First-principles data

amorphous InGaZnO4 (cooled at 270 K/ps), O atom (neighbours Ga at 1.86 Å (which has 4 O), Zn at 1.96 Å (5 O), In at 2.22 Å (6 O), In at 2.30 Å (5 O); 1.55 Å from the defect) at an O vacancy (charge +2; the missing O was bonded to 3 In and 1 Zn; nearest metals In at 1.8 Å, Zn at 2.2 Å, In at 2.4 Å, In at 2.6 Å and Zn at 3.3 Å) | LAK ΔSCF on r²SCAN geometries (remark: not checked against measurements; a learned potential made the glass; includes a lasting rearrangement of the glass; without the cell's charged background, about 0.2 eV higher per unit of positive charge) | core-level O 1s binding-energy shift (relative to its element's mean in the defect-free film) 0.86 eV
bare (110) face of RuAl, O atom (bonded to C, and to Ru of the surface; one of 4 alike) of intact adsorbed Cr(CO)6, surface coverage 1.00 nm⁻² | r²SCAN ΔSCF on r²SCAN+rVV10 geometries (remark: not checked against measurements; at best metastable, as a reacted form is lower) | core-level O 1s binding-energy shift (relative to O bonded to C in gaseous Cr(CO)6, after adding the adsorbate-free surface's work function) -4.33 eV | initial-state part of the O 1s shift (relative to O bonded to C in gaseous Cr(CO)6, after adding the adsorbate-free surface's work function) -1.12 eV | final-state (screening) part of the O 1s shift (relative to O bonded to C in gaseous Cr(CO)6, after adding the adsorbate-free surface's work function) -3.21 eV
rutile stannic oxide, niobium–vacancy complex (Nb_{Sn}–Va_{Sn}), charge -3, atom: O with 1 Nb at 1.82 Å and 1 Sn at 2.00 Å, 1.8 Å from the defect | r²SCAN ΔSCF (remark: such values missed their lab check) | core-level O 1s binding-energy shift (relative to the perfect crystal) -1.46 eV | initial-state part of the O 1s shift (relative to the perfect crystal) -1.22 eV | final-state (screening) part of the O 1s shift (relative to the perfect crystal) -0.24 eV
amorphous In-Ga-Zn-O (In:Ga:Zn = 2:1:3), O atom (neighbours Ga at 1.92 Å (which has 5 O), Zn at 1.98 Å (5 O), Zn at 1.98 Å (4 O), Ga at 2.14 Å (4 O); 2.7 Å from the defect) at an O vacancy (charge 0; the missing O was bonded to 1 In, 1 Ga and 2 Zn; nearest metals Ga at 1.7 Å, In at 1.9 Å, Zn at 2.0 Å, Zn at 2.6 Å and Ga at 2.8 Å) | LAK ΔSCF on r²SCAN geometries (remark: not checked against measurements; a learned potential made the glass; it may ionize in a larger cell) | core-level O 1s binding-energy shift (relative to its element's mean in the defect-free film) -0.21 eV
amorphous indium zinc oxide with an atomic In:Zn ratio of 2:1, O atom (neighbours Zn at 2.02 Å (which has 4 O), In at 2.06 Å (5 O), In at 2.16 Å (4 O), In at 2.24 Å (6 O)), undefected host, quenched structure no. 1 | r²SCAN ΔSCF (remark: not checked against measurements; a learned potential made the glass) | core-level O 1s binding-energy shift (relative to its element's mean in the defect-free film) 0.01 eV
amorphous indium zinc oxide with an atomic In:Zn ratio of 1:1, O atom (neighbours In at 2.10 Å (which has 6 O), In at 2.18 Å (5 O), In at 2.20 Å (6 O), In at 2.22 Å (6 O)), undefected host, quenched structure no. 1 | LAK ΔSCF on r²SCAN geometries (remark: not checked against measurements; a learned potential made the glass) | core-level O 1s binding-energy shift (relative to its element's mean in the defect-free film) -0.07 eV
Si(100)-(2×1), with one H on each dimer atom, O atom (in ClOS; bonded to S, and to Si of the surface) of reacted SOCl2 (split into ClOS (on Si) and Cl (on Si)), coverage 0.85 per nm² | r²SCAN ΔSCF on r²SCAN+rVV10 geometries (remark: not checked against measurements; other products may be lower) | core-level O 1s binding-energy shift (relative to O bonded to S in gaseous SOCl2) -2.14 eV | initial-state part of the O 1s shift (relative to O bonded to S in gaseous SOCl2) -0.33 eV | final-state (screening) part of the O 1s shift (relative to O bonded to S in gaseous SOCl2) -1.81 eV
amorphous In-Ga-Zn-O (In:Ga:Zn = 2:2:1), O atom (neighbours Zn at 1.91 Å (which has 4 O), In at 2.14 Å (6 O), In at 2.18 Å (5 O), In at 2.25 Å (6 O)), undefected host, quenched structure no. 1 | LAK ΔSCF on r²SCAN geometries (remark: not checked against measurements; a learned potential made the glass) | core-level O 1s binding-energy shift (relative to its element's mean in the defect-free film) -0.54 eV
monoclinic zirconium oxide (#14), bismuth substitutional on zirconium, charge -1, atom: O with 3 Zr at 2.13 to 2.22 Å and 1 Bi at 2.42 Å, 2.4 Å from the defect | r²SCAN ΔSCF (remark: such values missed their lab check) | core-level O 1s binding-energy shift (relative to the same site in the perfect crystal) -0.53 eV | core-level O 1s binding-energy shift (relative to the mean over O's sites in the perfect crystal) -0.30 eV | initial-state part of the O 1s shift (relative to the same site in the perfect crystal) -0.37 eV | final-state (screening) part of the O 1s shift (relative to the same site in the perfect crystal) -0.16 eV
α-cristobalite SiO2(101) with 4.9 single silanols per nm², O atom (bonded to C and Sn; accepting an H bond from O; one of 4 alike) of intact adsorbed Sn(OMe)4, coverage 0.61 per nm² | PBEsol ΔSCF on r²SCAN+rVV10 geometries (remark: not checked against measurements) | core-level O 1s binding-energy shift (relative to O bonded to C and Sn in gaseous Sn(OMe)4) -0.45 eV
bare CoSi2(111) slab whose topmost trilayer is Si–Co–Si, O atom (in CO; bonded to C) of reacted COS (split into CO (on Co) and S (on Co and Si)), surface coverage 0.91 nm⁻² | RPBE ΔSCF on r²SCAN+rVV10 geometries (remark: not checked against measurements; other products may be lower) | core-level O 1s binding-energy shift (relative to O bonded to C in gaseous COS, after adding the adsorbate-free surface's work function) -3.27 eV
amorphous In-Ga-Zn-O (In:Ga:Zn = 1:2:1), O atom (neighbours Ga at 1.83 Å (which has 4 O), Ga at 1.85 Å (4 O), Zn at 1.99 Å (5 O); 2.86 Å from the defect) at an O vacancy holding one H (charge +1; as H on metal; the missing O was bonded to 1 In, 2 Ga and 1 Zn; nearest metals Zn at 1.9 Å, In at 2.0 Å, Ga at 2.4 Å, Ga at 2.9 Å and Ga at 3.2 Å) | LAK ΔSCF on r²SCAN geometries (remark: not checked against measurements; a learned potential made the glass; includes a lasting rearrangement of the glass; without the cell's charged background, about 0.2 eV higher per unit of positive charge) | core-level O 1s binding-energy shift (relative to its element's mean in the defect-free film) 0.56 eV
amorphous In-Ga-Zn-O (In:Ga:Zn = 5:1:3), O atom (neighbours In at 2.06 Å (which has 6 O), In at 2.08 Å (5 O), In at 2.09 Å (5 O), In at 2.46 Å (6 O); 3.97 Å from the defect) at interstitial H (charge -1; as H on metal; nearest metals In at 1.8 Å, In at 2.1 Å, Zn at 2.3 Å, In at 3.2 Å and In at 3.3 Å) | r²SCAN ΔSCF (remark: not checked against measurements; a learned potential made the glass; usually not the lowest form at this charge; includes a lasting rearrangement of the glass; without the cell's charged background, about 0.2 eV higher per unit of positive charge) | core-level O 1s binding-energy shift (relative to its element's mean in the defect-free film) -0.21 eV
amorphous In-Ga-Zn-O (In:Ga:Zn = 10:1:1), O atom (neighbours In at 2.11 Å (which has 5 O), In at 2.19 Å (6 O), In at 2.24 Å (5 O), In at 2.33 Å (6 O)), undefected host, quenched structure no. 1 | r²SCAN ΔSCF (remark: not checked against measurements; a learned potential made the glass) | core-level O 1s binding-energy shift (relative to its element's mean in the defect-free film) 0.02 eV
bare Ir(111) surface, O atom (bonded to 3 Ir of the surface; accepting an H bond from O) of reacted H2O2 (split into H2O (on Ir) and O (on Ir)), surface coverage 0.98 nm⁻² | RPBE ΔSCF on r²SCAN+rVV10 geometries (remark: not checked against measurements; other products may be lower) | core-level O 1s binding-energy shift (relative to O bonded to H and O in gaseous H2O2, after adding the adsorbate-free surface's work function) -5.02 eV
bare Co(0001), O atom (bonded to 3 Co of the surface; one of 2 alike) of reacted O2 (split into 2 × O (on Co)), coverage 1.19 per nm² | PBEsol ΔSCF on r²SCAN+rVV10 geometries (remark: not checked against measurements; other products may be lower) | core-level O 1s binding-energy shift (relative to O bonded to 2 H in gaseous H2O, after adding the adsorbate-free surface's work function) -5.07 eV
HfO2 (amorphous, 6.7 surface OH per nm²), O atom (bonded to 2 H, and to Hf of the surface; donating an H bond to O) of intact adsorbed H2O, surface coverage 0.84 nm⁻² | r²SCAN ΔSCF on r²SCAN+rVV10 geometries (remark: not checked against measurements; one small patch, and a learned potential made the glass) | core-level O 1s binding-energy shift (relative to O bonded to 2 H in gaseous H2O) -2.04 eV | initial-state part of the O 1s shift (relative to O bonded to 2 H in gaseous H2O) 0.36 eV | final-state (screening) part of the O 1s shift (relative to O bonded to 2 H in gaseous H2O) -2.40 eV
SiO2/Si(110) interface, O atom (bonded to 1 H at 1.00 Å and 2 Si at 1.74 Å; bonded to the added H; 2.6 Å into the amorphous SiO2 from the interface) at interstitial H (charge +1; 3.0 Å into the amorphous SiO2 from the interface) in a stack | PBEsol ΔSCF on HSE06 geometries (remark: atoms' shifts narrowly missed their lab check; one small model of the interface) | core-level O 1s binding-energy shift (relative to the same atom without the defect) 3.37 eV | initial-state part of the O 1s shift (relative to the same atom without the defect) 3.25 eV | final-state (screening) part of the O 1s shift (relative to the same atom without the defect) 0.12 eV
wurtzite aluminium nitride, boron–oxygen complex (B_{Al}–O_{N}), charge +1, atom: O with 3 Al at 1.83 to 1.84 Å, part of the defect | r²SCAN ΔSCF (remark: such values missed their lab check) | core-level O 1s binding-energy shift (relative to O on N's site at charge +1) -1.22 eV | initial-state part of the O 1s shift (relative to O on N's site at charge +1) -1.40 eV | final-state (screening) part of the O 1s shift (relative to O on N's site at charge +1) 0.18 eV
Mo(110), with half a layer of O in threefold hollows (2×1), O atom (bonded to S, and to Mo of the surface) of intact adsorbed MeSO3H, coverage 0.89 per nm² | r²SCAN ΔSCF on r²SCAN+rVV10 geometries (remark: not checked against measurements; at best metastable, as a reacted form is lower) | core-level O 1s binding-energy shift (relative to O bonded to S in gaseous MeSO3H, after adding the adsorbate-free surface's work function) -1.13 eV | initial-state part of the O 1s shift (relative to O bonded to S in gaseous MeSO3H, after adding the adsorbate-free surface's work function) 1.46 eV | final-state (screening) part of the O 1s shift (relative to O bonded to S in gaseous MeSO3H, after adding the adsorbate-free surface's work function) -2.59 eV
amorphous In-Ga-Zn-O (In:Ga:Zn = 5:1:6), O atom (neighbours Zn at 1.96 Å (which has 4 O), Zn at 1.99 Å (5 O), Zn at 2.07 Å (4 O), In at 2.18 Å (5 O)), undefected host, quenched structure no. 4 | r²SCAN ΔSCF (remark: not checked against measurements; a learned potential made the glass) | core-level O 1s binding-energy shift (relative to its element's mean in the defect-free film) -0.03 eV
amorphous indium zinc oxide with an atomic In:Zn ratio of 1:3, O atom (neighbours Zn at 1.95 Å (which has 4 O), Zn at 2.00 Å (4 O), Zn at 2.02 Å (4 O), Zn at 2.12 Å (3 O); 3.7 Å from the defect) at an O vacancy (charge 0; the missing O was bonded to 2 In and 2 Zn; nearest metals In at 1.4 Å, Zn at 2.1 Å, In at 2.7 Å, Zn at 3.2 Å and Zn at 3.3 Å) | LAK ΔSCF on r²SCAN geometries (remark: not checked against measurements; a learned potential made the glass; includes a lasting rearrangement of the glass) | core-level O 1s binding-energy shift (relative to its element's mean in the defect-free film) 0.13 eV
a-Al2O3 between two Mo(110) contacts (6.2 extra O/nm²), O atom (bonded to 2 Al at 1.73 to 1.84 Å and 1 Mg at 1.93 Å; bonded to the added Mg; 3.8 Å into the amorphous Al2O3 from the electrode's outer plane) at Mg on Al's site (2.5 Å into the amorphous Al2O3 from the electrode's outer plane) in a stack | LAK ΔSCF on r²SCAN geometries (remark: atoms' shifts narrowly missed their lab check; one small model of the interface; the stack has a lower, rebuilt form) | core-level O 1s binding-energy shift (relative to the same atom without the defect) -0.91 eV
bare Cu(111), O atom (in CO; bonded to C) of reacted Cr(CO)6 (split into C5CrO5 (on Cu) and CO (on Cu)), coverage 1.14 per nm² | r²SCAN ΔSCF on r²SCAN+rVV10 geometries (remark: not checked against measurements; other products may be lower) | core-level O 1s binding-energy shift (relative to O bonded to C in gaseous Cr(CO)6, after adding the adsorbate-free surface's work function) -2.38 eV | initial-state part of the O 1s shift (relative to O bonded to C in gaseous Cr(CO)6, after adding the adsorbate-free surface's work function) 0.31 eV | final-state (screening) part of the O 1s shift (relative to O bonded to C in gaseous Cr(CO)6, after adding the adsorbate-free surface's work function) -2.69 eV